Relaxed structures from a DFT study of As on Se's site at the Se core of the 30° Shockley partial in ZnSe (F-43m)

They can include metastable forms and reference structures, such as a clean host or a free molecule. Learned potentials proposed many of the starting structures, and made any amorphous part.

The defect in the dipole's cell (AsSe287Zn288, charge -1), relaxed in r2SCAN:
576
Lattice="21.4935 -19.6491 0.9503 20.2659 19.6491 -1.1305 0 0 16.0278" pbc="T T T"
Se 11.007 9.374 -0.537
Zn 27.244 10.267 -0.516
Se 27.237 12.672 -0.487
Se 15.691 6.112 -0.378
Zn 24.957 6.983 -0.411
Se 17.987 9.385 -0.377
Se 24.94 9.411 -0.43
Zn 13.33 10.176 -0.438
Zn 20.304 10.216 -0.377
Se 13.354 12.654 -0.435
Se 20.314 12.663 -0.353
Zn 15.687 13.458 -0.363
Zn 22.642 13.515 -0.402
Zn 22.723 3.69 -0.266
Se 22.666 6.131 -0.348
Zn 18.001 6.928 -0.345
Se 22.66 15.953 -0.305
Zn 18.079 16.754 -0.273
Se 25.25 -0.425 -0.067
Zn 20.611 0.409 -0.082
Zn 27.492 0.466 -0.09
Zn 13.689 0.386 -0.03
Se 16.169 -3.692 0.149
Se 23.121 -3.683 0.096
Zn 18.45 -2.866 0.086
Zn 25.427 -2.883 0.124
Se 30.203 -3.631 0.233
Se 13.918 -6.966 0.328
Se 27.865 -6.95 0.25
Zn 30.186 -6.137 0.325
Zn 11.546 -2.862 0.293
Zn 9.268 -6.126 0.544
Se 9.291 -3.718 0.618
Zn 32.555 -2.919 0.573
Se 37.227 -3.724 0.66
Zn 4.778 -2.885 0.661
Se 39.687 -0.43 0.804
Se 4.805 -0.398 0.867
Se 32.767 -0.421 0.852
Zn 37.416 0.412 0.854
Zn 9.362 0.269 1.031
Zn 2.553 0.424 0.951
Se 37.58 2.861 1.058
Zn 5.124 3.667 1.19
Zn 33.083 3.797 1.201
Se 33.067 6.21 1.269
Zn 30.743 0.669 1.402
Se 9.816 2.76 1.364
Zn 7.518 6.89 1.398
Se 30.754 3.032 1.452
Se 12.165 6.043 1.535
Zn 28.415 7.032 1.461
Se 28.414 9.445 1.474
Zn 26.1 13.532 1.515
Zn 12.165 3.528 1.587
Se 26.134 6.158 1.59
Zn 14.477 6.88 1.612
Se 14.492 9.359 1.573
Se 21.47 9.399 1.625
Zn 16.813 10.181 1.623
Zn 23.779 10.245 1.576
Se 16.836 12.646 1.64
Se 23.779 12.678 1.603
Se 16.958 2.851 1.725
Se 23.901 2.857 1.746
Zn 19.25 3.672 1.746
Zn 26.161 3.729 1.663
Se 19.189 6.124 1.665
Zn 21.491 6.954 1.652
Zn 19.165 13.475 1.652
Se 19.198 15.932 1.729
Zn 21.536 16.769 1.692
Se 21.791 -0.419 1.937
Se 28.711 -0.41 1.939
Zn 17.148 0.4 1.918
Zn 24.066 0.416 1.919
Se 14.886 -0.426 1.975
Se 24.248 -16.761 2.107
Zn 19.643 -15.948 2.132
Se 19.634 -3.682 2.099
Se 26.64 -3.677 2.148
Zn 14.978 -2.87 2.143
Zn 21.929 -2.87 2.087
Se 19.702 -13.494 2.208
Se 26.659 -13.504 2.225
Zn 22.028 -12.673 2.19
Se 22.042 -10.213 2.212
Zn 17.414 -9.388 2.248
Zn 24.365 -9.411 2.228
Se 17.386 -6.948 2.229
Se 24.355 -6.945 2.193
Zn 26.675 -6.154 2.238
Zn 19.688 -6.131 2.181
Zn 28.961 -2.898 2.193
Zn 15.124 -12.64 2.291
Se 29.018 -10.263 2.317
Se 15.105 -10.211 2.326
Se 31.352 -6.957 2.349
Zn 12.745 -6.133 2.335
Se 12.718 -3.718 2.29
Zn 31.337 -9.452 2.401
Zn 10.458 -9.378 2.48
Se 10.447 -6.963 2.526
Zn 33.689 -6.187 2.513
Se 33.731 -3.704 2.578
Zn 8.122 -2.827 2.616
Se 5.817 -3.697 2.738
Zn 36.087 -2.908 2.665
Se 36.231 -0.438 2.843
Zn 40.862 0.414 2.817
Se 1.374 -0.414 2.945
Zn 6.014 0.362 2.856
Zn 33.992 0.461 2.877
Se 8.227 -0.462 2.985
Zn 36.478 3.716 3.073
Se 6.263 2.845 3.198
Se 34.15 2.886 3.183
Zn 31.912 7.03 3.291
Zn 8.662 3.496 3.378
Se 8.671 6.033 3.406
Zn 29.556 3.827 3.472
Se 29.595 6.231 3.45
Zn 10.986 6.868 3.515
Se 11.003 9.364 3.467
Zn 27.243 10.271 3.483
Se 27.238 12.691 3.518
Se 13.434 2.798 3.631
Se 15.689 6.105 3.625
Zn 24.959 6.986 3.596
Se 17.989 9.383 3.629
Se 24.94 9.419 3.577
Zn 13.326 10.171 3.566
Zn 20.305 10.214 3.63
Se 13.352 12.651 3.571
Zn 15.685 13.457 3.643
Zn 22.641 13.505 3.614
Se 27.336 2.888 3.672
Zn 15.724 3.637 3.701
Zn 22.725 3.692 3.741
Se 22.667 6.135 3.659
Zn 17.999 6.925 3.66
Se 20.316 12.665 3.653
Se 22.662 15.951 3.691
Zn 18.07 16.756 3.736
Se 20.442 2.856 3.764
Se 11.446 -0.513 3.859
Se 18.331 -0.416 3.94
Se 25.251 -0.425 3.941
Zn 20.608 0.409 3.925
Zn 27.493 0.466 3.917
Zn 13.652 0.321 3.981
Se 20.767 -16.777 4.129
Zn 23.108 -15.951 4.112
Se 23.123 -3.683 4.104
Zn 18.447 -2.864 4.094
Zn 25.429 -2.884 4.131
Se 23.171 -13.487 4.191
Zn 18.567 -12.665 4.219
Zn 25.507 -12.688 4.221
Se 18.568 -10.218 4.246
Se 25.528 -10.216 4.237
Zn 20.883 -9.401 4.216
Se 20.863 -6.947 4.187
Zn 16.211 -6.125 4.234
Zn 23.174 -6.142 4.189
Se 16.164 -3.686 4.155
Se 30.202 -3.63 4.24
Se 16.247 -13.493 4.282
Zn 13.942 -9.388 4.339
Zn 27.859 -9.429 4.302
Se 13.918 -6.962 4.332
Se 27.863 -6.944 4.256
Zn 30.186 -6.136 4.332
Zn 11.559 -2.849 4.324
Se 11.63 -10.201 4.466
Zn 9.286 -6.127 4.548
Se 9.272 -3.721 4.609
Zn 32.554 -2.919 4.579
Se 37.222 -3.725 4.667
Zn 4.732 -2.857 4.75
Se 39.684 -0.429 4.81
Se 4.804 -0.402 4.878
Se 32.768 -0.422 4.859
Zn 37.412 0.413 4.861
Zn 2.541 0.42 4.96
Se 37.58 2.862 5.065
Zn 5.113 3.675 5.184
Zn 33.083 3.796 5.208
Se 33.068 6.209 5.276
Zn 30.743 0.667 5.409
Se 9.897 2.766 5.436
Zn 7.512 6.903 5.374
Se 30.755 3.03 5.458
Se 12.184 6.086 5.54
Zn 28.414 7.037 5.465
Se 28.41 9.453 5.474
Zn 26.1 13.52 5.537
Zn 12.203 3.599 5.586
Se 26.134 6.162 5.596
Zn 14.499 6.899 5.617
Se 14.5 9.373 5.579
Se 21.47 9.401 5.633
Zn 16.82 10.188 5.629
Zn 23.78 10.243 5.588
Se 16.84 12.652 5.646
Se 23.78 12.681 5.615
Se 16.952 2.851 5.728
Zn 26.162 3.731 5.67
Se 19.187 6.125 5.672
Zn 21.49 6.955 5.66
Zn 19.168 13.478 5.661
Se 19.203 15.934 5.73
Zn 21.538 16.775 5.705
Zn 10.266 0.271 5.762
Se 23.902 2.859 5.753
Zn 19.246 3.672 5.752
Se 21.791 -0.419 5.943
Se 28.71 -0.411 5.946
Zn 17.148 0.402 5.93
Zn 24.066 0.417 5.925
Se 14.886 -0.43 5.993
Se 24.244 -16.767 6.114
Zn 19.644 -15.947 6.14
Se 19.635 -3.682 6.104
Zn 21.93 -2.87 6.093
Se 19.702 -13.494 6.216
Se 26.655 -13.5 6.226
Zn 22.029 -12.674 6.198
Se 22.042 -10.215 6.22
Zn 24.365 -9.412 6.236
Se 17.387 -6.948 6.234
Se 24.355 -6.945 6.201
Zn 26.675 -6.155 6.248
Zn 19.689 -6.131 6.187
Se 26.64 -3.678 6.156
Zn 14.981 -2.87 6.158
Zn 28.961 -2.899 6.201
Zn 15.124 -12.64 6.297
Se 29.016 -10.256 6.315
Se 15.106 -10.211 6.332
Zn 17.415 -9.389 6.255
Zn 12.751 -6.149 6.348
Se 12.719 -3.731 6.303
Zn 31.339 -9.454 6.406
Se 31.352 -6.959 6.355
Zn 10.46 -9.385 6.485
Se 10.448 -6.968 6.529
Zn 33.688 -6.189 6.52
Se 33.728 -3.705 6.585
Zn 8.165 -2.864 6.647
Se 5.843 -3.698 6.737
Zn 36.083 -2.908 6.672
Zn 40.854 0.416 6.824
Se 8.212 -0.439 6.905
Se 36.23 -0.438 6.85
Zn 5.976 0.438 6.873
Zn 33.991 0.462 6.885
Se 1.367 -0.413 6.953
Zn 36.477 3.717 7.08
Se 6.275 2.885 7.194
Se 34.149 2.887 7.191
Zn 31.912 7.029 7.298
Zn 8.672 3.614 7.37
Se 8.665 6.101 7.4
Zn 29.556 3.827 7.477
Se 29.594 6.23 7.452
Zn 10.999 6.879 7.53
Se 11.007 9.373 7.477
Zn 27.244 10.271 7.492
Se 27.239 12.691 7.529
Se 13.445 2.828 7.638
Se 15.691 6.112 7.635
Zn 24.959 6.986 7.604
Se 17.99 9.386 7.637
Se 24.941 9.419 7.586
Zn 13.329 10.175 7.575
Zn 20.306 10.215 7.641
Se 13.353 12.654 7.578
Zn 22.641 13.506 7.635
Se 27.336 2.888 7.678
Zn 15.745 3.648 7.715
Zn 22.724 3.693 7.747
Se 22.667 6.136 7.665
Zn 18.002 6.928 7.669
Se 20.316 12.666 7.661
Zn 15.687 13.457 7.651
Se 22.661 15.952 7.694
Zn 18.068 16.756 7.74
Se 20.441 2.856 7.769
Se 11.45 -0.467 7.936
Se 18.336 -0.417 7.946
Se 25.25 -0.425 7.947
Zn 20.612 0.41 7.932
Zn 27.492 0.466 7.923
Zn 13.689 0.385 7.984
Se 20.767 -16.776 8.136
Zn 23.11 -15.952 8.123
Se 23.122 -3.682 8.111
Zn 18.451 -2.865 8.099
Zn 25.428 -2.883 8.138
Se 23.173 -13.489 8.198
Zn 18.566 -12.664 8.226
Zn 25.511 -12.691 8.231
Se 25.529 -10.219 8.245
Zn 20.882 -9.4 8.223
Se 20.862 -6.946 8.195
Zn 16.214 -6.13 8.241
Zn 23.173 -6.142 8.196
Se 16.17 -3.692 8.161
Se 30.202 -3.631 8.247
Se 16.246 -13.491 8.29
Se 18.567 -10.216 8.254
Zn 13.943 -9.393 8.347
Zn 27.862 -9.439 8.313
Se 13.922 -6.968 8.343
Se 27.864 -6.951 8.264
Zn 30.186 -6.138 8.339
Zn 11.54 -2.868 8.302
Se 11.629 -10.202 8.473
Zn 9.29 -6.142 8.556
Se 9.273 -3.729 8.631
Zn 32.554 -2.919 8.588
Se 37.221 -3.724 8.671
Zn 4.733 -2.856 8.757
Se 39.683 -0.429 8.817
Se 4.805 -0.401 8.867
Se 32.767 -0.421 8.866
Zn 37.411 0.413 8.869
Zn 2.542 0.422 8.967
Zn 9.383 0.266 9.064
Se 37.579 2.862 9.072
Zn 5.126 3.672 9.208
Zn 33.082 3.797 9.216
Se 33.067 6.21 9.284
Zn 30.743 0.669 9.415
Se 9.818 2.758 9.379
Zn 7.518 6.891 9.413
Se 30.754 3.032 9.465
Se 12.165 6.042 9.549
Zn 28.415 7.032 9.469
Se 28.414 9.446 9.476
Zn 12.169 3.528 9.604
Se 26.134 6.159 9.602
Zn 14.477 6.88 9.626
Se 14.492 9.359 9.586
Se 21.469 9.399 9.641
Zn 16.813 10.181 9.637
Zn 23.779 10.245 9.601
Se 23.778 12.678 9.628
Zn 26.1 13.527 9.563
Se 16.958 2.851 9.739
Zn 26.161 3.729 9.676
Se 19.188 6.124 9.679
Zn 21.491 6.954 9.668
Se 16.836 12.645 9.653
Zn 19.165 13.474 9.672
Se 19.193 15.931 9.732
Zn 21.53 16.771 9.714
Se 23.901 2.857 9.759
Zn 19.25 3.672 9.76
Zn 17.146 0.4 9.931
Zn 24.066 0.416 9.933
Se 14.883 -0.426 9.989
Se 21.79 -0.419 9.951
Se 28.711 -0.41 9.952
Se 24.252 -16.765 10.121
Zn 19.642 -15.947 10.147
Se 19.633 -3.682 10.113
Zn 21.929 -2.87 10.101
Se 19.701 -13.494 10.222
Se 26.659 -13.502 10.238
Zn 22.028 -12.673 10.203
Se 22.042 -10.214 10.225
Zn 24.364 -9.411 10.242
Se 17.386 -6.948 10.244
Se 24.355 -6.945 10.207
Zn 19.688 -6.131 10.195
Se 26.64 -3.677 10.162
Zn 14.975 -2.869 10.152
Zn 28.961 -2.898 10.207
Zn 15.123 -12.639 10.306
Se 29.018 -10.263 10.33
Se 15.104 -10.21 10.342
Zn 17.414 -9.388 10.263
Zn 26.675 -6.154 10.252
Zn 12.744 -6.134 10.348
Se 12.713 -3.717 10.295
Zn 31.338 -9.451 10.415
Se 31.352 -6.957 10.362
Zn 10.459 -9.38 10.492
Se 10.448 -6.965 10.541
Zn 33.689 -6.187 10.527
Se 33.73 -3.703 10.593
Se 5.819 -3.702 10.733
Zn 36.087 -2.908 10.681
Zn 8.124 -2.839 10.666
Zn 40.86 0.415 10.831
Se 36.231 -0.438 10.858
Zn 6.01 0.365 10.888
Zn 33.991 0.461 10.893
Se 8.222 -0.467 10.993
Se 1.372 -0.413 10.958
Zn 36.477 3.716 11.088
Se 6.267 2.849 11.209
Se 34.149 2.887 11.198
Zn 31.91 7.033 11.305
Zn 8.665 3.5 11.396
Se 8.672 6.036 11.419
Zn 29.555 3.829 11.485
Se 29.592 6.232 11.461
Zn 10.987 6.87 11.53
Se 11.003 9.366 11.481
Zn 27.245 10.268 11.491
Se 27.239 12.672 11.536
Se 13.435 2.799 11.646
Se 15.688 6.105 11.639
Zn 24.957 6.983 11.61
Se 17.986 9.382 11.642
Se 24.94 9.412 11.593
Zn 13.327 10.172 11.58
Zn 20.302 10.214 11.647
Se 13.352 12.651 11.584
Se 27.336 2.888 11.685
Zn 15.724 3.638 11.715
Se 22.666 6.131 11.673
Zn 17.998 6.924 11.674
Se 20.314 12.662 11.667
Zn 15.686 13.457 11.657
Zn 22.642 13.514 11.654
Se 22.648 15.952 11.689
Se 20.441 2.854 11.778
Zn 22.724 3.69 11.755
Zn 18.078 16.754 11.751
Se 11.446 -0.509 11.874
Zn 20.607 0.408 11.938
Zn 27.493 0.466 11.93
Se 18.329 -0.417 11.953
Se 25.251 -0.425 11.954
Zn 13.65 0.322 11.998
Se 20.767 -16.776 12.142
Zn 23.108 -15.95 12.127
Se 23.122 -3.683 12.118
Zn 18.444 -2.865 12.106
Zn 25.428 -2.884 12.145
Se 23.171 -13.486 12.203
Zn 18.567 -12.665 12.234
Zn 25.508 -12.688 12.237
Zn 20.883 -9.401 12.23
Se 20.863 -6.947 12.201
Zn 16.207 -6.124 12.248
Zn 23.174 -6.143 12.203
Se 16.159 -3.686 12.166
Se 16.246 -13.492 12.297
Se 18.568 -10.217 12.261
Se 25.528 -10.216 12.251
Zn 27.859 -9.428 12.317
Se 13.913 -6.959 12.348
Se 27.863 -6.944 12.27
Zn 30.187 -6.135 12.347
Se 30.203 -3.629 12.254
Zn 11.554 -2.85 12.333
Zn 13.938 -9.384 12.354
Se 11.626 -10.198 12.481
Zn 9.268 -6.118 12.563
Se 9.289 -3.717 12.631
Zn 32.555 -2.919 12.594
Se 37.226 -3.725 12.68
Zn 4.762 -2.88 12.835
Se 39.687 -0.43 12.824
Se 4.797 -0.388 12.879
Se 32.768 -0.421 12.874
Zn 37.416 0.412 12.876
Zn 2.546 0.427 12.977
Se 37.581 2.861 13.079
Zn 5.114 3.671 13.202
Zn 33.082 3.798 13.223
Se 33.066 6.211 13.291
Zn 30.743 0.669 13.423
Se 9.899 2.772 13.449
Zn 7.512 6.904 13.39
Se 30.754 3.032 13.473
Zn 28.413 7.037 13.479
Se 28.408 9.449 13.489
Zn 12.202 3.603 13.6
Se 12.185 6.09 13.555
Se 26.133 6.158 13.609
Zn 14.499 6.901 13.631
Se 14.499 9.374 13.593
Se 21.461 9.389 13.647
Zn 16.82 10.189 13.643
Zn 23.769 10.24 13.602
Se 23.78 12.659 13.631
Zn 26.095 13.612 13.555
Se 16.951 2.85 13.742
Zn 26.161 3.729 13.684
Se 19.183 6.12 13.686
Zn 21.485 6.947 13.674
Se 16.838 12.651 13.66
Zn 19.168 13.478 13.675
Se 19.207 15.934 13.745
Zn 21.557 16.763 13.721
Zn 10.264 0.269 13.781
Se 23.901 2.857 13.767
Zn 19.244 3.668 13.766
Zn 17.147 0.401 13.944
Zn 24.066 0.415 13.939
Se 14.887 -0.43 14.007
Se 21.79 -0.42 13.956
Se 28.71 -0.41 13.96
Se 24.241 -16.757 14.129
Se 19.632 -3.683 14.117
Zn 21.928 -2.871 14.106
Zn 19.644 -15.948 14.155
Se 19.703 -13.494 14.229
Se 26.656 -13.5 14.24
Zn 22.029 -12.674 14.211
Se 22.042 -10.214 14.233
Se 17.384 -6.947 14.247
Se 24.356 -6.945 14.215
Zn 19.687 -6.132 14.201
Se 26.64 -3.678 14.17
Zn 14.979 -2.87 14.173
Zn 28.961 -2.898 14.215
Zn 15.122 -12.638 14.312
Se 29.017 -10.255 14.329
Se 15.103 -10.209 14.346
Zn 17.412 -9.388 14.269
Zn 24.366 -9.412 14.251
Zn 26.675 -6.155 14.262
Se 12.72 -3.727 14.317
Zn 31.34 -9.454 14.42
Se 31.353 -6.958 14.369
Zn 12.738 -6.143 14.364
Zn 10.452 -9.376 14.501
Se 10.439 -6.962 14.547
Zn 33.689 -6.188 14.534
Se 33.731 -3.704 14.599
As 5.844 -3.693 14.744
Zn 8.068 -2.887 14.676
Zn 36.089 -2.909 14.687
Zn 40.864 0.412 14.839
Se 8.223 -0.431 14.922
Se 36.232 -0.439 14.865
Zn 5.976 0.418 14.887
Zn 33.993 0.461 14.899
Se 1.374 -0.416 14.967
Zn 36.478 3.717 15.094
Se 6.274 2.882 15.208
Se 34.15 2.887 15.204
Zn 31.909 7.032 15.312
Zn 8.666 3.612 15.38
Se 8.665 6.102 15.414
Zn 29.555 3.829 15.492
Se 29.592 6.232 15.469
Zn 10.998 6.88 15.545
Se 13.446 2.83 15.651
Se 27.336 2.888 15.693
Zn 15.744 3.649 15.729
Se 20.44 2.854 15.783
Se 11.455 -0.462 15.959
Se 18.336 -0.418 15.96
Zn 23.107 -15.947 16.138
Se 20.767 -16.778 16.15
Se 23.173 -13.484 16.212
Zn 18.567 -12.665 16.24
Zn 25.514 -12.692 16.245
Zn 20.882 -9.4 16.236
Se 20.862 -6.946 16.208
Zn 23.173 -6.142 16.209
Se 16.246 -13.492 16.303
Se 18.567 -10.217 16.267
Se 25.53 -10.219 16.259
Zn 27.863 -9.439 16.327
Zn 16.211 -6.13 16.255
Zn 13.939 -9.391 16.361
Se 11.625 -10.199 16.487
